Computed values

Formula  Space group  System  Functional  Remark  Result
aqueous-phase Ti–O bond scission via O-attack of NH$_2$OH on the TiO$_2$ model cluster Ti(OH)$_3$-OTi(OH)$_3$  -  direct mechanism with no adduct intermediate, 3 additional explicit waters, etchant concentration 1 mol/L  ωB97M-V/C-PCM//B3LYP-D4  this method missed its lab check; in ωB97M-V/SMD it lies below a neighboring minimum, so is no barrier from that side; includes the metal's uptake of water; the metal may hold too few waters; forms with a further bridge, which can be much lower, were left out  Gibbs energy of the transition state relative to the separated reactants (Ti-O forms and Ti-O breaks, 25 °C) 30.8 kJ/mol
shorted parallel-plate capacitor made of (0001)-oriented WZ AlN and (111)-oriented, carbon-terminated TaC electrodes  -  8 cation planes thick, rock-salt TaC strained to fit the film, abrupt single-domain model, at the interface that the polarization points toward  r2SCAN+rVV10  not checked against measurements  areal density of contacts between aluminum in the film and carbon in the electrode 12.0 per nm²; min. contact length (film Al to electrode C) 1.99 angstrom; average Al(film)–C(electrode) contact distance 1.99 angstrom
amorphous In-Ga-Zn-O (In:Ga:Zn = 1:1:2)  -  O atom (bonded to 2 In and 2 Zn; 2.74 Å from the defect) at an O vacancy (charge +2; the missing O was bonded to 2 Ga and 1 Zn; nearest metals Ga at 1.7 Å, Zn at 1.9 Å, Ga at 1.9 Å, Zn at 3.3 Å and In at 3.3 Å)  r²SCAN  such values missed their lab check; a learned potential made the glass; the structure isn't a minimum in HSE06; includes a lasting rearrangement of the glass  ¹⁷O quadrupole coupling C_Q (eQV_zz/h) -1.63 MHz; asymmetry parameter of the nuclear quadrupole interaction 0.62
wurtzite Al$_{0.67}$Sc$_{0.33}$N co-doped with Zn (4.17% of cation sites) and Si (4.17% of cation sites)  -  zero stress, one Al$_{28}$Sc$_{16}$Si$_2$Zn$_2$N$_{48}$ special quasirandom structure (SQS)  r2SCAN+rVV10  -  piezoelectrically stiffened longitudinal sound velocity along the c axis 8.64 km s⁻¹
methylated a-SiO$_2$ (SiOCH model) with 2.8 Si-CH$_3$ and 1.4 OH per nm²  -  reaction O-H* + Ru(acac)3 → O-Ru(acac)2* + Hacac (Ru(acac)3 = tris(acetylacetonato)ruthenium) at a full inhibitor layer of acetic acid (bound by AcOH + OH* → C2H3O2* + H2O; 0.7 per nm²), lateral cell area: 1.45 nm²  optB88-vdW//r2SCAN+rVV10  not checked against measurements; one patch of a glass that a learned potential made; the slab may have a lower form  E$_{TS}$ relative to the separated reactants 0.95 eV; energy of the adsorbed products relative to the separated reactants -0.20 eV; net reaction energy with reactants and products at infinite separation 1.30 eV
gaseous Si(SiH3)  -  name: (silyl)silicon  ωB97X-D3(BJ)  -  central Si partial charge (Hirshfeld) 0.08 e; q$_{Hirshfeld}$(SiH3) -0.08 e; Hirshfeld spin population on the central Si atom 0.86; Hirshfeld ρ$_{spin}$(SiH₃) 0.14
melt-quenched amorphous InGaZnO$_4$ (quench rate 3 K/ps)  -  O atom (neighbours Ga at 1.82 Å (which has 3 O), In at 2.12 Å (5 O), In at 2.43 Å (6 O); 3.49 Å from the defect) at an O vacancy holding one H (charge 0; as H on metal; the missing O was bonded to 2 In, 1 Ga and 1 Zn; nearest metals Zn at 1.9 Å, Ga at 1.9 Å, In at 2.0 Å, In at 2.4 Å and Zn at 3.2 Å)  r²SCAN  not checked against measurements; a learned potential made the glass; it may ionize in a larger cell; this form is never the stable one in HSE06  ¹⁷O isotropic hfcc -44.2 MHz; ¹⁷O HFC tensor principal value of least magnitude -27.9 MHz; ¹⁷O hyperfine tensor eigenvalue of second-largest magnitude -28.8 MHz; principal value of A(¹⁷O) with the largest magnitude -75.9 MHz
gaseous Rh(NH2)⁺  -  quartet, cation of: amidorhodium  ωB97X-D3(BJ)  -  d(Rh–N) 1.928 angstrom
sapphire (aluminum oxide)  -  interstitial nitrogen atom ($\mathrm{N_{i}}$), direction-averaged, q = -3, n$_{def}$ = 1e20 cm⁻³, carrier-phonon scattering not included  r2SCAN + T-matrix and Boltzmann transport  this method missed its lab check on dopants that give free carriers; the defect's scattering is probably a little low  phonon thermal conductivity at 300 K including only the defect's force-constant perturbation and not its mass 28.5 W/mK
NMe3 adsorbed on amorphous Si3N4 with 4.3 NH2 and 4.3 NH per nm²  -  coverage 0.86 per nm², intact  HSE06-D3//r2SCAN+rVV10  not checked against measurements; one small patch, and a learned potential made the glass; the surface is metastable, as it has a lower form  binding energy to the surface (negative if bound) -0.57 eV
silicon-I  -  defect pair of an arsenic substitutional and an interstitial nitrogen atom ($\mathrm{As_{Si}}$–$\mathrm{N_{i}}$), charge +1, spin 1/2, about C1 symmetry, nucleus: Si with 4 Si at 2.36 to 2.45 Å, 5.67 Å from the atom with the most spin  HSE06  this charge is never the stable one  site spin magnetisation (Voronoi-cell integration) 0.063 electrons; s-orbital spin population in the atom's PAW sphere 0.010 electrons; atomic p spin population ρ$_p$ (PAW sphere) 0.022 electrons
Zr adatom on Al-terminated D023 Al3Zr(112)  -  lowest-energy termination, no surface reconstruction  r²SCAN  not checked against measurements; a lower path may exist; may include the magnetism of the slab's underside; uses lower magnetic states in which it wasn't relaxed  Vineyard pre-exponential factor of the jump rate across [$\bar{1}$10] 120 THz; absolute value of the imaginary vibrational frequency at the transition state, across [$\bar{1}$10] 2.0 THz
4H-SiC  P63mc  Ni on Si's site, 4H polytype, hexagonal (h) Si site, charge -1, 3 unpaired electrons, no free-carrier scattering, 1e20 defects/cm³  HSE06 (partly with r2SCAN force constants) + T-matrix and Boltzmann transport  the same calculation in r2SCAN missed its lab check on dopants that give free carriers; the defect's scattering is probably a little low; leaves out scattering by the defect's spin or reorientation; from a small supercell, whose images affect the defect strongly  in-plane (⊥ c) lattice thermal conductivity at 300 K 244 W/mK; lattice contribution to the thermal conductivity in the c direction at 300 K 215 W/mK
rocksalt-structured GaN with substitutional Lu at a cation fraction of 8.33%  -  zero stress, one Ga$_{44}$Lu$_4$N$_{48}$ special quasirandom structure (SQS)  PBEsol  not checked against measurements  unit-cell dimension a 4.273 angstrom
an O vacancy near the interface of HfO2/SiO2 on Si(110)  -  4.8 Å into the amorphous HfO2 from interface 2, the first interface of SiO2 with HfO2, at a site bonded to 3 Hf  r²SCAN  one site in one model; one charge is only metastable; the same calculation in HSE06 missed its lab check  thermodynamic transition level ε(+1/0) relative to the Si valence band maximum 1.06 eV
amorphous In-Ga-Zn-O (In:Ga:Zn = 5:1:6)  -  O atom (bonded to 1 In and 2 Zn; 3.60 Å from the defect) at interstitial H (charge -1; as a hydroxyl; nearest metals Zn at 2.1 Å, In at 2.4 Å, Zn at 2.5 Å, Zn at 2.6 Å and Zn at 2.9 Å)  r²SCAN  such values missed their lab check; a learned potential made the glass; the structure isn't a minimum in HSE06; it may ionize in a larger cell; metals trap two of the electrons, and in HSE06 such forms are almost never as stable as charge +1; includes a lasting rearrangement of the glass; the sign means little, as η is near 1  ¹⁷O quadrupole coupling C_Q (eQV_zz/h) 4.14 MHz; asymmetry parameter of the nuclear quadrupole interaction 0.92